Crystal, Symmetry, System, Method, Remark, Work function [eV]
ZrSi2, Cmcm, "free-standing 0.84 nm thick (110) film, 14 atomic layers, both faces Si-terminated and cut 0.37 Å above the next Si layer", PBEsol on rescaled r2SCAN geometries, this method missed its lab check on elements' work functions, 5.02
Cu₂Al₃, P3̄m1, "free-standing [0001] nanowire (d = 1.22 nm), 40-atom Al₂₄Cu₁₆ repeat unit", r2SCAN meta-GGA, this method missed its lab check on elements' work functions, 4.50